Simulation summary

[r2SCAN] orthorhombic AcBr2I in #63, (110) surface, 8.9 Å film: ionisation energy = 6.19 eV
[rev-vdW-DF2] tetragonal GaZn2Ru4Ge in #123, Si-on-Ge substitution, 1 in 4: D(E) averaged from about 0.4 eV below to about 0.4 eV above EF = 0.991 states/eV per atom
[vdW-DF-C09] LaPd2Sn2 in C2/m, (100) surface, 8.4 Å film: D(E) averaged from about 0.2 eV below to about 0.2 eV above EF = 0.771 states/eV per atom
[SCAN+rVV10] monoclinic YBa3Sb3 in #15, neutral Sb vacancy (next to 6 Ba and 1 Y), 28-atom cell: calculated widest gap in the density of states around EF = 0.342 eV, calculated E_gap (HOMO-LUMO) = 0.000 eV